First-principles data

Formula, Space group, Functional, Result
Pb7Bi4Te11Se2, "C2/m, no. 12", Boltzmann equation in r2SCAN+rVV10, "off-diagonal share of the lattice thermal conductivity at 300 K from r2SCAN Boltzmann transport 47.00 %; r2SCAN Boltzmann-transport lattice thermal conductivity anisotropy (highest/lowest direction) at 300 K 2.26; lowest directional κL at 300 K (r2SCAN, phonon BTE) 0.30 W/(m K); mean fractional phonon linewidth at T = 300 K from r²SCAN Boltzmann transport calculations 5.10 %; lattice thermal conductivity (κxx + κyy + κzz)/3 at 300 K (r2SCAN, BTE) 0.47 W/(m K)"
Au2SbAsTe2, "P2_1, no. 4", Boltzmann equation in r2SCAN+rVV10, "off-diagonal share of the lattice thermal conductivity at 300 K from r2SCAN Boltzmann transport 2.00 %; r2SCAN Boltzmann-transport lattice thermal conductivity anisotropy (highest/lowest direction) at 300 K 8.93; lowest directional κL at 300 K (r2SCAN, phonon BTE) 0.51 W/(m K); mean fractional phonon linewidth at T = 300 K from r²SCAN Boltzmann transport calculations 1.10 %; lattice thermal conductivity (κxx + κyy + κzz)/3 at 300 K (r2SCAN, BTE) 2.78 W/(m K)"
BaPbHf2(BO3)4, "R32, no. 155", Boltzmann equation in r2SCAN, "off-diagonal share of the lattice thermal conductivity at 300 K from r2SCAN Boltzmann transport 20.53 %; r2SCAN Boltzmann-transport lattice thermal conductivity anisotropy (highest/lowest direction) at 300 K 1.19; lowest directional κL at 300 K (r2SCAN, phonon BTE) 1.61 W/(m K); average frequency-normalised phonon broadening at 300 K at the r2SCAN level 3.2 %; lattice thermal conductivity (κxx + κyy + κzz)/3 at 300 K (r2SCAN, BTE) 1.81 W/(m K)"
BaCa2O3, "P-3m1, no. 164", Boltzmann equation in r2SCAN, "off-diagonal share of the lattice thermal conductivity at 300 K from r2SCAN Boltzmann transport 7.40 %; r2SCAN Boltzmann-transport lattice thermal conductivity anisotropy (highest/lowest direction) at 300 K 1.32; lowest directional κL at 300 K (r2SCAN, phonon BTE) 3.28 W/(m K); mean fractional phonon linewidth at T = 300 K from r²SCAN Boltzmann transport calculations 3.46 %; r2SCAN direction-averaged lattice thermal conductivity κL at 300 K 4 W/(m K)"
Zr4O5N2, "I4cm, no. 108", Boltzmann equation in r2SCAN, "off-diagonal share of the lattice thermal conductivity at 300 K from r2SCAN Boltzmann transport 16.55 %; r2SCAN Boltzmann-transport lattice thermal conductivity anisotropy (highest/lowest direction) at 300 K 1.07; lowest directional κL at 300 K (r2SCAN, phonon BTE) 6.53 W/(m K); mean fractional phonon linewidth at T = 300 K from r²SCAN Boltzmann transport calculations 2.70 %; lattice thermal conductivity (κxx + κyy + κzz)/3 at 300 K (r2SCAN, BTE) 6.68 W/(m K); r²SCAN κl,avg at T = 300 K and grain size d = 20 nm 2.7 W/(m K)"
ZnGa2SiAs4, "I-42m, no. 121", Boltzmann equation in r2SCAN, "off-diagonal share of the lattice thermal conductivity at 300 K from r2SCAN Boltzmann transport 0.46 %; r2SCAN Boltzmann-transport lattice thermal conductivity anisotropy (highest/lowest direction) at 300 K 1.03; lowest directional κL at 300 K (r2SCAN, phonon BTE) 24.34 W/(m K); mean fractional phonon linewidth at T = 300 K from r²SCAN Boltzmann transport calculations 0.45 %; r2SCAN direction-averaged lattice thermal conductivity κL at 300 K 24.8 W/(m K)"
Rb2Na2Sn2Sb2BrCl, "R3m, no. 160", Boltzmann equation in r2SCAN+rVV10, "off-diagonal share of the lattice thermal conductivity at 300 K from r2SCAN Boltzmann transport 15.85 %; r2SCAN Boltzmann-transport lattice thermal conductivity anisotropy (highest/lowest direction) at 300 K 1.62; lowest directional κL at 300 K (r2SCAN, phonon BTE) 0.60 W/(m K); mean fractional phonon linewidth at T = 300 K from r²SCAN Boltzmann transport calculations 5.07 %; lattice thermal conductivity (κxx + κyy + κzz)/3 at 300 K (r2SCAN, BTE) 0.85 W/(m K)"
Be5Te3Se2, "I-4m2, no. 119", Boltzmann equation in r2SCAN, "off-diagonal share of the lattice thermal conductivity at 300 K from r2SCAN Boltzmann transport 0.26 %; r2SCAN Boltzmann-transport lattice thermal conductivity anisotropy (highest/lowest direction) at 300 K 1.87; lowest directional κL at 300 K (r2SCAN, phonon BTE) 22.37 W/(m K); average frequency-normalised phonon broadening at 300 K at the r2SCAN level 0.3 %; r2SCAN direction-averaged lattice thermal conductivity κL at 300 K 35.35 W/(m K)"